Calculations on (Be, Hf)-codoped GaN in the rocksalt structure (12.5% and 12.5% of cation sites, respectively) (stress-free, one quasi-random Ga36Be6Hf6N48 cell) with HSE06 on r2SCAN+rVV10 geometries (remark: not checked against measurements) yield a VBM position with the wurtzite VBM as zero, anion-aligned of 0.00 eV and a CBO with respect to the wurtzite phase (anion-aligned, positive if higher than in wurtzite) of -0.33 eV.

Calculations on the F_O–Lu_Hf center in m-HfO2 (charge +1, spin 1/2, on the O site with 3 Hf at a mean 2.08 Å, about C1 symmetry, nucleus: O with 2 Hf at 2.13 to 2.15 Å and 1 Lu at 2.38 Å, with the most spin) with r2SCAN on HSE06 geometries yield a nuclear quadrupole coupling constant of ¹⁷O of -10.8 MHz and a local spin population from Voronoi analysis of 0.613 electrons.

Calculations on intact adsorbed MeOH on α-quartz SiO2(0001) with 9.7 F per nm² (coverage 0.70 per nm²) with r2SCAN on r2SCAN+rVV10 geometries yield an adsorption-induced vacuum level shift ΔE_vac (relative to the surface without adsorbate) of -0.67 eV.

With rev-vdW-DF2, we obtain for a single Ir adatom on bare wurtzite ZnO(10-10) (remark: the same calculation in r2SCAN+rVV10 missed its lab check on barriers; the adatom is metastable, as it's lower once it enters or rearranges the surface; it may sink or react before it hops; assumes that the spin changes freely along the path) a minimum activation energy for surface diffusion by hopping of 0.558 eV and an activation energy for adatom hopping in the second easiest direction of 1.793 eV.

Calculations on the Si_Hf–Y_Hf center in hafnon (HfSiO4) (charge -2, spin 1/2, about C1 symmetry, nucleus: O with 1 Si at 1.59 Å and 1 Hf at 2.08 Å, 2.72 Å from the atom with the most spin) with PBEsol on HSE06 geometries yield an isotropic hyperfine parameter a for ¹⁷O of -62.3 MHz, a ¹⁷O dipolar hyperfine coupling T (A∥ = a_iso + 2T) of -5.59 MHz, a nuclear quadrupole coupling constant of ¹⁷O of -2.39 MHz and a local spin population from Voronoi analysis of 0.057 electrons.

Calculations on thermal ALD of Ni2Al3 on Al-terminated Ni2Al3(10-11) from Ni(CH2CHCH2)2, then AlCl3, then H2 (doses: 10 Pa for 2 s then 100 Pa for 10 s then 100 Pa for 10 s, with 5 s purges) with a mean-field microkinetic model on r2SCAN+rVV10//rev-vdW-DF2 (worse than guessing on published processes) (remark: this model missed its lab check; growth from the precursor alone may be false; the precursor already loosens a ligand as it lands; the model has no sink for the precursor's carbon, so any that stays limits growth; saturation is unsure, as dense layers rebuild the surface; self-limited growth, off the film's composition, with solid C favoured) yield a net growth per cycle (GPC) of Al at 400 °C of 0.011 atoms/nm² and a net growth per cycle (GPC) of Ni at 400 °C of 0.33 atoms/nm².

Calculations on SiHMe3 adsorbed on GaN(0001), with NH2 on three in four of the top Ga atoms and NH3 on the rest (coverage 0.95 per nm², intact) with RPBE-D3//r2SCAN+rVV10 (remark: not checked against measurements; the slab has an unscreened polarization field) yield an E_ad (negative values indicate attraction to the surface) of -0.37 eV.

Calculations on the gas-phase reaction Hf(CH3O)(MeCp)2(CH3) + B(OH)(OSiH3)2 → Hf(OB(OSiH3)2)(CH3O)(MeCp)2 + CH4 (second reactant: a molecular model of boron's hydroxyl; surface modeled: silica) with PBE0-D3(BJ)//ωB97X-D3(BJ) (remark: not checked against measurements) yield a heat of reaction ΔH at 298 K of -176.9 kJ/mol.

With r²SCAN, we obtain for cubic indium arsenide (InAs) [F-43m] (under a constant hydrostatic pressure of 8 GPa, in tension along [111], other stresses relaxed, stress and strain counted from the hydrostatic state) a volume change at 15% tensile strain of 6.5 %, a volume change at 17.5% tensile strain of 7.8 %, a volume change at 20% tensile strain of 9.1 %, a volume change at 22.5% tensile strain of 10.0 %, a volume change at 25% tensile strain of 10.1 % and a volume change at 27.5% tensile strain of 10.5 %.

Calculations on the Zr_Y–V_Y center in cubic Y2O3 [Ia-3] (charge -1, spin 1/2, on the Y site with 6 O at a mean 2.28 Å and the Y site with 6 O at a mean 2.28 Å, about C1 symmetry, nucleus: Y with 6 O at 2.23 to 2.32 Å, 2.3 Å from the atom with the most spin) with r2SCAN on HSE06 geometries (remark: this charge is never the stable one) yield a local spin population from Voronoi analysis of -0.008 electrons.

Calculations on Zn at the (11-24)[1-100] symmetric tilt grain boundary in hcp Ru (substituting for Ru, 1.55 solute atoms per nm²) with r2SCAN + Landauer transport (remark: this method missed its lab check on pure metals' clean boundaries; may not be converged) yield a change in specific resistance relative to the clean grain boundary of -0.063 fΩ m², a RA product of 0.680 fΩ m², an electron reflection coefficient R (mean) of 54.5 % and a Landauer conductance per unit area of 0.8020 ×10¹⁵ S/m².

With r²SCAN, we obtain for an O atom (bonded to 2 In and 1 Ga; 3.59 Å from the defect) at an O vacancy (charge +2; the missing O was bonded to 1 In and 2 Ga; nearest metals Ga at 1.9 Å, Ga at 2.1 Å, In at 2.4 Å, In at 3.4 Å and In at 3.6 Å) in non-crystalline In-Ga oxide of metal composition In:Ga = 1:1 (remark: such values missed their lab check; a learned potential made the glass) a ¹⁷O C_Q of 5.11 MHz and an electric field gradient asymmetry parameter of 0.54.

With r2SCAN on r2SCAN+rVV10 geometries, we obtain for reacted dicobalt hexacarbonyl tert-butylacetylene (rearranged) on hydroxylated monoclinic ZrO2 (-111) facet with 4.5 μ-OH groups per nm² (coverage 0.75 per nm²) (remark: other products may be lower) an adsorption-induced vacuum level shift ΔE_vac (relative to the surface without adsorbate) of -0.28 eV.

Calculations on the second transition state in the aqueous cleavage of the Si-N bond of Si(OH)3-NHSiH3 (a cluster model of silicon nitride) by H3PO4 (6 further explicit waters, etchant at 1 mol/L, associative path; at this point: Si-N breaks) with ωB97M-V/SMD//B3LYP-D4 yield a Wiberg bond index (WBI) for the Si-N bond to the departing group of 0.16, an IAO atomic charge at the Si centre of 1.89 e and a leaving N atom charge (IAO) of -0.99 e.

With HSE06 on r2SCAN geometries, we obtain for a Ga atom (bonded to 4 O; 2.61 Å from the defect) at an O vacancy (charge +2; the missing O was bonded to 1 Ga and 3 Zn; nearest metals Zn at 2.0 Å, Zn at 2.4 Å, Zn at 2.6 Å, Ga at 2.6 Å and Zn at 3.0 Å) in non-crystalline Ga-Zn oxide of metal composition Ga:Zn = 1:5 (remark: such values missed their lab check; a learned potential made the glass) a ⁷¹Ga quadrupolar coupling constant C_Q of 26.5 MHz.

Calculations on the second intermediate in the aqueous cleavage of the Ge-O bond of GeF3-OSi(OH)3 (a cluster model of a silicate of Ge) by OH⁻ (3 further explicit waters, etchant at 1 mol/L, associative path; at this point: adduct) with ωB97M-V/SMD//B3LYP-D4 yield a Wiberg bond index (WBI) for the Ge-O bond to the departing group of 0.70, an IAO atomic charge at the Ge centre of 1.86 e and a leaving O atom charge (IAO) of -0.99 e.

With HSE, we obtain for Sc_Zn in cubic ZnS (net spin 0 μB at charge +1 and 1 μB at charge 0) (remark: such values missed their lab check) a free-to-bound emission linewidth at 0 K (hole capture in charge state 0) of 0.25 eV.

Calculations on an Al vacancy near the interface of pseudomorphic Al0.5Ga0.5N on GaN(0001) (6.0 Å into the Al0.5Ga0.5N from interface 2, the N face, (000-1), of GaN against Al0.5Ga0.5N, at a site bonded to 4 N) with HSE (remark: one site in one model; this method missed its lab check) yield a Fermi-contact term A_iso for N-14, atom of highest spin density, q = 0 of 11.5 MHz.

With harmonic transition-state theory on optB88-vdW//rev-vdW-DF2, we obtain for the reaction MoO2Br2* → MoOBr2* + O* on Si-terminated tetragonal MoSi2(112) precovered with 4.0 N(CH3)2 per nm² (1.24 nm² cell) (remark: the same calculation in rev-vdW-DF2 missed its lab check on clean surfaces' barriers; the surface itself rearranges; any barrier to entering the layer is left out; may be too fast, as any rise to the separated fragments isn't counted) a log10 of the unblocked reaction probability per gas-surface encounter at 300 °C (no blocking by the layer) of 0.0.

Calculations on AlMe2(OiPr) adsorbed on hydroxylated β-Ga2O3(010), with 5.8 terminal OH and 5.8 bridging OH per nm² (coverage 0.73 per nm², intact) with rev-vdW-DF2//r2SCAN+rVV10 (remark: not checked against measurements; counts from the monomer, though the vapour can be largely dimers; a bond of the surface opens) yield an E_ad (negative values indicate attraction to the surface) of -1.85 eV.

With r2SCAN+rVV10 on rescaled r2SCAN geometries, we obtain for Br_i in cubic Cu [Fm-3m] (most stable site, Br taken from HBr with release of H2) (remark: not checked against measurements; the small cell strains the interstitial, raising its energy) an energy of solution ΔE_sol (ZPE not included) of 6.12 eV and a dissolution energy with r2SCAN zero-point correction of 6.13 eV.

With HSE, we obtain for Mo_Sn in cassiterite (SnO2) (net spin 1 μB at charge +1 and 2 μB at charge 0) (remark: such barriers missed their lab check, and real ones can be far lower) a height of the crossing point above the initial-state minimum in the configuration coordinate diagram, electron capture at q = +1 of 0.12 eV, a Marcus-theory energy barrier to electron capture, initial charge +1 of 0.12 eV, a classical hole capture barrier at charge 0 from the configuration coordinate diagram of 1.03 eV and a Marcus barrier height for hole trapping at the defect with charge 0 of 1.03 eV.

With B3LYP-D4/C-PCM with no outer waters, we obtain for [Hf(C2H2O3)(OH)4]²⁻(aq) (distorted octahedral, singlet, ligand bound by 1 alcohol O and 1 carboxyl O; ligand, in any protonation state: glycolate) a Hf–O bond length to the ligand's alcohol group of 2.085 Å, a bond distance between the hafnium centre and the carboxyl O donor atom of 2.268 Å, a minimum Hf–OH bond distance of 2.071 Å and a maximum Hf–OH bond distance of 2.096 Å.

Calculations on the NbF4 + tBu⁺ fragmentation channel of gaseous Nb(tBu)F4 under electron impact, with 2 e⁻ outgoing with B2GP-PLYP-D3(BJ)//ωB97X-D3(BJ) (remark: not checked against measurements) yield a minimum energy thermochemically required for the reaction at 0 K of 8.82 eV.

With r2SCAN + transition-state theory with a kT/h prefactor, we obtain for oxygen vacancy near the interface of silicon (001) with SiO2 (0.0 Å into the Si from interface 1, total charge 0, reaction: among the atoms of Si-Si + HCl, a step that breaks Si-Si and Cl-H and forms Si-H, Si-H and Si-Cl) (remark: one path at one site in one model; a more direct path may be much lower; not checked against measurements) a log10(k_f/s⁻¹) with zero-point energy correction at 125 °C of -0.1, a log10(k_f/s⁻¹) with zero-point energy correction at 400 °C of 5.4, a log10 k_−1 (k_−1 in s⁻¹, reverse step, ZPE-corrected) at 125 °C of 6.7 and a log10 k_−1 (k_−1 in s⁻¹, reverse step, ZPE-corrected) at 400 °C of 9.5.

Calculations on N diffusion into the Al-terminated NiAl(100) surface (the most weakly bound atom of an adsorbed layer of 4.5 N atoms/nm² (3 per cell), with the others left on the surface, from its most stable site on the surface to that up to 2.15 Å deep) with r2SCAN+rVV10 on rescaled rev-vdW-DF2 geometries (remark: not checked against measurements) yield an E_a (overall, without ZPE) of 2.12 eV.

With r²SCAN, we obtain for an O atom (bonded to 2 Ga and 2 Zn; 2.74 Å from the defect) at an O vacancy holding one H (charge +1; as H on metal; the missing O was bonded to 3 Ga; nearest metals Ga at 1.8 Å, Ga at 1.9 Å, Ga at 2.5 Å, Zn at 3.4 Å and Zn at 3.6 Å) in amorphous Ga-Zn oxide (Ga:Zn = 1:2) (remark: not checked against measurements; a learned potential made the glass; includes a lasting rearrangement of the glass; without the cell's charged background, about 0.2 eV higher per unit of positive charge; with the core hole its sign may differ) an initial-state chemical shift of the O 1s binding energy from its mean in the defect-free film of 0.12 eV and an O 1s binding energy shift in the initial-state approximation, relative to the same atom without the defect of -0.23 eV.

With DD-RSH-CAM, we obtain for Ti_i in ceria (CeO2) a distance between Ti and its nearest neighbor O in the +4 charge state of 1.84 Å, a distance between Ti and its nearest neighbor O in the +2 charge state of 2.24 Å, a distance between Ti and its nearest neighbor O in the +1 charge state of 2.16 Å and a distance between Ti and its nearest neighbor O in the 0 charge state of 2.28 Å.

With LAK ΔSCF on r2SCAN geometries, we obtain for an O atom (bonded to 1 Al at 1.93 Å, 2 Hf at 2.10 to 2.16 Å and 1 Mo at 2.33 Å; bonded to the added Al; 1.6 Å into the monoclinic HfO2(010) from the electrode's outer plane) at Al on Mo's site (in the electrode's outer plane) in a stack of m-HfO2(010) sandwiched by Mo(110) electrodes (remark: atoms' shifts narrowly missed their lab check; one small model of the interface; the oxide's binding energies are probably too high) an O 1s core-electron binding energy (CEBE) from the Fermi level, with one-line calibration to experiment of 530.85 eV.

Calculations on Y_Zn in cubic magnesium zinc selenide (MgZn3Se4) [P-43m] (an ordered alloy) with DD-RSH-CAM + a hydrogenic model with r2SCAN's band mass (remark: this method missed its lab check) yield a (0/+1) level relative to the valence band maximum of 3.34 eV and a (0/+1) level's depth below the conduction band minimum of 0.03 eV.

Calculations on HfO2:Ba (Pca2₁, 6.25% cation-site substitution, 3.12% of O sites vacant for charge balance) ((001) film at -2% biaxial strain, one quasi-random Hf30Ba2O62 cell, single domain, axis 1 the long one and 3 along the polarization as counted from fluorite) with r2SCAN+rVV10 yield a frozen-ion piezoelectric constant e33 of 0.56 C/m2, an internal-strain contribution to the piezoelectric constant e33 of -1.50 C/m2 and a clamped-ion elastic stiffness constant c33 of 433 GPa.

Calculations on the band of the antisymmetric deformation of CH3 bonded to Al and Mo (the higher in wavenumber of 2 such; one mode per cell) at the reacting site after the step AlHMe2 → AlMe2* + H* on clean Mo(110) (1.1 nm² cell) with GGA-PBEsol (remark: such values missed their lab check in r2SCAN+rVV10; the product may have lower forms) yield a harmonic wavenumber of 1351 cm-1.